DFT results

pristine TiN(100), reaction Mo(C6H6)2 → C12H11Mo* + H* (by C-H scission, on the surface's metal atoms) at a full inhibitor layer of acetylacetone (enol) (bound by Hacac → C5H7O2* + ½ H2; 3.4 per nm²), less one molecule per cell,, 1.78 nm² cell by r2SCAN+rVV10 (remark: not checked against measurements; a structure isn't fully relaxed; from a constrained structure, not a true saddle) → transition-state energy relative to the separated reactants 2.51 eV, transition-state energy difference between the inhibited and uninhibited surfaces (inhibited − uninhibited, each at its best site) 2.18 eV
bare (0001) face of ruthenium, reaction Hf(OtBu)4 → C16H35HfO4* + H* (by C-H scission; Hf(OtBu)4 = tetrakis(tert-butoxo)hafnium) at a full inhibitor layer of ethanol (bound by EtOH → C2H5O* + ½ H2; 5.7 per nm²), less one molecule per cell,, 1.57 nm² cell by rev-vdW-DF2//r2SCAN+rVV10 (remark: not checked against measurements; an unconfirmed saddle; the inhibitors move aside, over an unknown barrier) → transition-state energy relative to the separated reactants 0.61 eV, E_TS − E_IS, with the adsorbed state as initial state (IS) 1.36 eV, transition-state energy difference between the inhibited and uninhibited surfaces (inhibited − uninhibited, each at its best site) 2.15 eV
amorphous HfO₂ surface bearing 6.7 OH groups per nm², reaction [C6H6N]* + HfCl4 → Cl* + [C6H6N]HfCl3 at a full inhibitor layer of aniline (bound by aniline + OH* → C6H6N* + H2O; 4.2 per nm²), 1.19 nm² cell by r2SCAN+rVV10 (remark: not checked against measurements; from a constrained structure, not a true saddle; one patch of a glass that a learned potential made) → transition-state energy relative to the separated reactants 0.57 eV, E_TS − E_IS, with the adsorbed state as initial state (IS) 1.18 eV
NH₂/NH-terminated amorphous Si₃N₄ (4.3 NH₂/nm², 4.3 NH/nm²), reaction N-H* + Ru(EtCp)2 → N-Ru(EtCp)* + EtCpH (Ru(EtCp)2 = bis(ethylcyclopentadienyl)ruthenium) at a full inhibitor layer of butanal (bound by butanal → C4H8O*; 0.9 per nm²), 1.16 nm² cell by ωB97M-V//r2SCAN+rVV10 (remark: not checked against measurements; its edge-sharing tetrahedra may be unusually reactive; one patch of a glass that a learned potential made; the slab has a lower form) → transition-state energy relative to the separated reactants 1.84 eV, E_TS − E_IS, with the adsorbed state as initial state (IS) 3.04 eV, transition-state energy difference between the inhibited and uninhibited surfaces (inhibited − uninhibited, each at its best site) -0.15 eV, adsorbed-product state energy with respect to the isolated reactants 0.81 eV, overall energy change of reaction from isolated reactants to isolated products 1.82 eV